Calculated properties

## clean amorphous InGaZnO4, B atom (bonded to 3 Cl, and to O of the surface) of intact adsorbed BCl3, coverage 0.86 per nm²
r²SCAN on r²SCAN+rVV10 geometries results
remark: one small patch, and a learned potential made the glass; partly dissociated, with a bond stretched by over 18%; at best metastable, as a reacted form is lower
net Bader charge of the boron atom in the ground state: 2.12 e
Bader atomic charge q(B) in the core-hole final state, hole charge counted: 1.04 e
screening electrons gained by the adsorbate with the core hole (Bader count, which overstates charge transfer): 0.48

## Si3Ge:Ga (P-4m2, [Ga] = 7.5×10²⁰ cm⁻³, 6.25% of Ge sites), ordered alloy, periodic array of neutral dopants, at the undoped r2SCAN lattice, no spin-orbit coupling
HSE06 on r²SCAN geometries results
remark: this method missed its lab check
calculated energy gap change of the dopant-free host with an equal number of holes in a homogeneous neutralizing background: -0.022 eV
m*h,opt of the undoped host at matched carrier density with jellium compensation: 0.343 m0
unscreened plasma energy of the undoped host at the same hole concentration with a jellium background: 1.74 eV

## the gas-phase dissociative electron attachment e⁻ + GaMe(dmae) → GaMe + dmae⁻, dmae: 2-dimethylaminoethoxo
r²SCAN-D4//ωB97X-D3(BJ) results
remark: not checked against measurements
thermochemical reaction threshold ΔE(0 K): 1.24 eV

## alpha-quartz SiO2 (P3221), C on O's site next to Sn on Si's site, charge -1, spin 1/2, about C1 symmetry, nucleus: O with 2 Si at 1.59 to 1.62 Å, 2.76 Å from the atom with the most spin
DFT-HSE06 results
¹⁷O Fermi contact term: -4.49 MHz
anisotropic ¹⁷O hyperfine coupling constant b (A∥ = a + 2b): -1.31 MHz
e²qQ/h for ¹⁷O: -5.09 MHz
asymmetry parameter of the electric-field-gradient (EFG) tensor: 0.32
local spin population from Voronoi analysis: 0.007 electrons
s contribution to the site's PAW-sphere spin magnetisation: 0.001 electrons

## O at an interstitial site in amorphous In-Ga-Zn oxide (In:Ga:Zn = 3:1:1 at. ratio), at a site where it rests at charge 0 as a peroxide ion, with O bonded to Zn at 2.01 Å, Zn at 2.01 Å, Zn at 2.09 Å, and O bonded to Zn at 1.95 Å, In at 2.42 Å, Zn at 2.46 Å
HSE06 (relaxed in HSE06) results
remark: a learned potential made the glass; not checked against measurements, and a related check on crystals missed; the RPA puts such levels lower in energy; one site in one model
(0/-2) charge transition level below the CBM: 0.80 eV

## chlorine-passivated silicon (001) 2×1 surface having SB steps with rebonded edge atoms, reaction SiCl2(g) + Cl* → SiCl3* (insertion in a surface bond) at a surface Si atom that is rebonded to a step, 4.73 nm² cell
transition-state theory on HSE06-D3(BJ)//r²SCAN+rVV10 results
remark: not checked against measurements
log10 k (s⁻¹) for barrier crossing from the adsorbed state, 800 °C: 9.5
log10 k (s⁻¹) for barrier crossing from the adsorbed state, 1000 °C: 10.0

## Co-decorated Σ5 (210)[001] symmetric tilt GB in face-centred cubic Rh, substituting for Rh, 3.1 solute atoms per nm²
r²SCAN + Landauer transport results
remark: this method missed its lab check on pure metals' clean boundaries; what a magnetic solute adds depends strongly on the functional; may not be converged
added area-specific resistance vs. the undoped boundary: 0.126 fΩ m²
area-normalized resistance: 0.435 fΩ m²
average probability of electron reflection: 50.6 %
G/A (Landauer): 1.164 ×10¹⁵ S/m²

## aqueous cleavage of the Si-N bond of Si(NH2)2(OH)-NHSiH3 (a cluster model of silicon nitride) by H2O2 (keeping its O-O bond), 3 further explicit waters, etchant at 1 mol/L, associative path
ωB97M-V/SMD//B3LYP-D4 results
remark: this method missed its lab check; the change with temperature is unreliable; ωB97M-V's Si-N barriers are far below those from measured etch rates
overall free-energy barrier ΔG‡ (80 °C, largest climb from the reactants or any earlier minimum): 74.0 kJ/mol
log10 of the Eyring rate constant per bond (s⁻¹) at 80 °C and 1 M etchant: 1.9

## wurtzite AlN with Mg on 16.7% of the cation sites and Ta on 8.33% of the cation sites, (0001) film at +3% biaxial strain, one quasi-random Al36Mg8Ta4N48 cell
DFT (LDA) results
remark: not checked against measurements
√(C33^D/ρ): 7.99 km/s

## P-decorated Σ5 (210)[001] symmetric tilt GB in face-centred cubic Cu, 1.17 solute atoms per nm²
DFT-r2SCAN results
remark: this method missed its lab check
min. E_seg, E(most stable segregation site) − E(most stable site in bulk Cu): -0.90 eV

## ZrSiO4 (I41/amd), Ir on Zr's site
DD-RSH-CAM results
remark: spin-orbit coupling matters here, and is left out; less sure for a partly filled d or f shell
(-1/-2) charge transition level above the VBM: 5.76 eV
(-1/-2) charge transition level below the CBM: 2.22 eV
(-2/-3) charge transition level above the VBM: 6.74 eV
(-2/-3) charge transition level below the CBM: 1.23 eV

## sixth transition state in the aqueous cleavage of the Si-N bond of Si(NH2)2F-NHSiH3 (a cluster model of silicon nitride) by HF, 4 further explicit waters, etchant at 1 mol/L, associative path; at this point: Si-N breaks
ωB97M-V/SMD//B3LYP-D4 results
WBI of the Si–N bond to the leaving group: 0.15
IAO atomic charge at the Si centre: 1.87 e
IAO charge q(N) of the leaving atom: -0.99 e

## Ir(cyclo[CH2CH2CHCHCH2CHCHCH])* dissociation on Al/Ir-terminated IrAl(110) (yielding Ir* + cyclo[CH2CH2CHCHCH2CHCHCH]*)
harmonic transition-state theory on r²SCAN+rVV10//rev-vdW-DF2 results
remark: the same calculation in rev-vdW-DF2 missed its lab check on barriers
base-10 logarithm of the forward reaction rate constant in s⁻¹ at 200 °C: -13.8
base-10 logarithm of the forward reaction rate constant in s⁻¹ at 300 °C: -9.0
base-10 logarithm of the forward reaction rate constant in s⁻¹ at 400 °C: -5.6
log10(k_rev/s⁻¹) at 300 °C, per site at unit coverages: 1.4

## Ni/Si-terminated NiSi(111) with adsorbed Ni(CH2CHCH)
rev-vdW-DF2 results
smallest bond length between Ni of the adsorbate and Si of the surface: 2.22 angstrom
shortest nickel-nickel bond from adsorbate to surface: 2.54 angstrom
smallest bond length between C of the adsorbate and Si of the surface: 1.87 angstrom
maximum Ni-C bond length within the adsorbate: 2.25 angstrom
maximum C-H bond length within the adsorbate: 1.11 angstrom
longest C-C bond length in the adsorbate: 1.51 angstrom

## reaction Zr(CH2)* → Zr* + CH2* on Si-terminated ZrSi2(021) (axes c < a < b)
RPBE//rev-vdW-DF2 results
remark: this method puts whole depositions too far uphill
ΔrE for separately adsorbed species: -0.18 eV

## epitaxial Pd strained to the in-plane lattice of V(100)
RPBE results
remark: the same calculation in r2SCAN+rVV10 missed its lab check on wetting; the slab's magnetism may be an artefact
first-layer binding energy per atom with respect to isolated gas-phase atoms (positive if bound): 4.30 eV
first-monolayer subsurface energy relative to the surface overlayer, per atom (negative if burial is favoured): 1.04 eV

## CuAl (#12), copper-on-aluminum antisite, the 4i Al site whose nearest neighbor is Cu at 2.43 Å, cell with β = 125°
RPBE + dilute-defect thermodynamics results
remark: not checked against measurements
low-temperature effective formation energy at exact stoichiometry: 0.64 eV

## Ru(0001), with a quarter layer of O in hcp hollows (2×2), C atom (bonded to 3 H and Si; C-Si 1.86 Å; one of 2 alike) of intact adsorbed SiMe3(NMe2), coverage 0.99 per nm²
PBEsol ΔSCF on r²SCAN+rVV10 geometries results
remark: not checked against measurements; the hole is probably overscreened in this small cell
C 1s BE shift from C attached to 3 H and one Si in TMSDMA vapor, after addition of the adsorbate-free substrate's work function: -0.07 eV

## SiH3O⁻ loss from BCl2(OSiH3)⁻ to form BCl2 in the gas phase
ωB97M-V//ωB97X-D3(BJ) results
remark: not checked against measurements; the ion is at best metastable
energy of dissociation at 0 K: 3.20 eV

## dissociative electron attachment to gas-phase SbO2Cl yielding SbO2⁻ + Cl
CCSD(T)//ωB97X-D3(BJ) results
remark: not checked against measurements
thermochemical reaction threshold ΔE(0 K): -0.96 eV

## an interstitial O2 molecule in amorphous In-Zn oxide (In:Zn = 1:1), at a site beside a void where it rests at charge 0 as a triplet O2 molecule, with O bonded to In at 2.60 Å, and O bonded to Zn at 2.29 Å, Zn at 2.40 Å, Fermi level at the conduction band minimum, against O2 gas
HSE06 (relaxed in HSE06) results
remark: a learned potential made the glass; not checked against measurements, and a related check on crystals missed; without dispersion; one site in one model
formation energy at charge 0: 1.88 eV
formation energy at charge -2: 0.95 eV

## O-vacancy center plus extra H in the near-interface region of the HfO2/Si(001) structure, 0.3 Å into the amorphous HfO2 from interface 1, the upper (001) face of Si against HfO2
HISS results
remark: one site in one model; the defect moves or rebonds away from this site; a nearby site is lower; the passivant doesn't stay bonded at the defect; includes a wider rearrangement of the stack; not checked against measurements
hydrogen binding energy referenced to the free atom for a Fermi level at the silicon valence band edge (positive when bound): 5.49 eV
hydrogen binding energy referenced to the free atom for a Fermi level in the middle of the silicon band gap (positive when bound): 3.38 eV

## polar orthorhombic (Pca21) ZrO2 with Al on 6.25% of the cation sites and compensating vacancies on 1.56% of the O sites, (111) film at 0% biaxial strain, one quasi-random Zr30Al2O63 cell, single domain, axis 1 the long one and 3 along the polarization as counted from fluorite
r²SCAN+rVV10 results
remark: not checked against measurements; functionals disagree widely
clamped-film piezoelectric coefficient d33,f along the film normal: -3.59 pm/V

## gas-phase dissociative electron attachment e⁻ + Mo(iPrCp)H → MoH⁻ + iPrCp
ωB97M-V//ωB97X-D3(BJ) results
remark: not checked against measurements; a ground state's spin is unsure
thermochemical reaction threshold ΔE(0 K): 2.59 eV